Simulation summary

When Fe2Sb3 (space group R-3c, no. 167) is calculated with DFT-PBEsol, the density of states within about 0.2 eV of the Fermi level is 0.745 states/eV per atom, the spin polarisation near the Fermi level is -24.95 %, the largest spin moment on one atom is 0.516 μB, the magnetocrystalline anisotropy (positive for an easy axis) is 0.043 meV/atom, the magnetocrystalline anisotropy per volume (positive for an easy axis) is 0.367 MJ/m³ and the orbital moment of the most magnetic element is 0.027 μB.

We ran DFT (r2SCAN) on MnNi6Hg (space group P4/mmm) and found that its density of states within about 0.2 eV of the Fermi level is 0.663 states/eV per atom, its spin polarisation near the Fermi level is -50.62 % and its largest spin moment on one atom is 3.637 μB.